First-principles data

When mobile holes (h⁺) in BiAg2LaS4 [P2/m, No. 10] is calculated with HSE06 with spin–orbit coupling, the Seebeck coefficient at 600 K (doping 1e+18 per cm³) is 610 μV/K, the Seebeck coefficient at 600 K (doping 1e+19 per cm³) is 414 μV/K, the Seebeck coefficient at 600 K (doping 1e+20 per cm³) is 236 μV/K and the Seebeck coefficient at 600 K (doping 1e+21 per cm³) is 74 μV/K.
We ran HSE06 with spin–orbit coupling on holes in chalcopyrite ZnSiP2 [I-42d] and found that its Seebeck coefficient at 600 K (doping 1e+18 per cm³) is 625 μV/K, its Seebeck coefficient at 600 K (doping 1e+19 per cm³) is 429 μV/K, its Seebeck coefficient at 600 K (doping 1e+20 per cm³) is 247 μV/K and its Seebeck coefficient at 600 K (doping 1e+21 per cm³) is 101 μV/K.